The (001) surface of rock-salt ZrN in Fm-3m (9.2 Å film) was studied in RPBE, where its DOS within ~0.2 eV of E_F equals 0.429 states/eV per atom.

Within DFT-PBE, As1 Ga1 In2 P2 in Cm, #8 is found to have a formation energy of -0.27 eV/atom.

Ag9 In2 Sn1 in P3̄m1, #164 was studied in DFT-PBEsol, where its formation energy equals -0.05 eV/atom.

Within MACE-MPA-0 (machine-learned potential), Al3 As1 In2 Sb4 in R3m, #160 (remark: without LO-TO splitting) is found to have a highest optical phonon frequency at Γ of 293 cm^-1.

Within PBE+D3(BJ), Al1 As3 Ga2 in P3m1, #156 (remark: doubtful: it includes the strain energy of another functional's geometry) is found to have a formation energy of -0.33 eV/atom.

Within PBE0, In3Ga3Sb5As in Cm (remark: doubtful: it includes the strain energy of another functional's geometry) is found to have an E_mix (ref. InGaSb₂ and InGaAs₂, both R3m) of -7.930 meV/atom.

Within MACE-MPA-0 (machine-learned potential), a neutral S vacancy in W2SSe3 in P3m1 (24-atom cell, from the pure elements) (remark: doubtful: it includes the strain energy of another functional's geometry) is found to have a defect formation enthalpy ΔH_f of 3.00 eV.

Within r2SCAN+D3(BJ), a 2D slab of alpha-HgI₂ (3 layers thick) is found to have an ionisation energy of 6.28 eV.

Within PBE+D3(BJ), the neutral Li interstitial in Mo1 Se2 Te2 W1 in P3m1, #156 (24-atom cell, μ_i = μ_i(pure element)) is found to have a defect formation enthalpy ΔH_f of -0.22 eV.

Within DFT-PBE, Ga on the Ge site in Ce1 Ge2 Ni2 in I4/mmm, #139 (doped with 25% gallium) is found to have a DOS within ~0.4 eV of E_F of 1.607 states/eV per atom.

A 2D slab of Br1 Mo1 P1 was studied in DFT-PBE, where its length of lattice vector a equals 3.261 Å, its mean distance to the closest neighbouring atom equals 2.518 Å, its thickness between the outermost atoms equals 3.418 Å and its average nearest-neighbor distance around Mo (CN = 6) equals 2.544 Å.

The (111) surface of Fe in Fm3̄m, #225 (t_film = 21.6 Å) was studied in DFT-r2SCAN (remark: doubtful), where its vacuum work function equals 5.21 eV. When Fe (bcc, Im-3m) is measured, the work function is 4.81 eV (single crystal, (111) face, photoemission).

The (112̄0) surface of As1 Ga2 In1 Sb2 in P3m1, #156 (t_film = 6.5 Å) was studied in DFT-PBEsol, where its surface energy per unit area equals 0.49 J/m².

Nb2N in P-3m1 was studied in DFT-PBE, where its length of lattice vector a equals 3.134 Å and its unit cell dimension c equals 4.854 Å.

The (110) surface of chalcopyrite CdGeAs₂ in I4̄2d, #122 (t_film = 8.6 Å) was studied in DFT-r2SCAN, where its electron affinity χ equals 4.41 eV.

Within DFT-PBE, Mg1 Nb2 O9 Pb1 Sr2 in P3̄m1, #164 (remark: doubtful) is found to have a directionally averaged hole effective mass (harmonic mean) of 1.445 mₑ.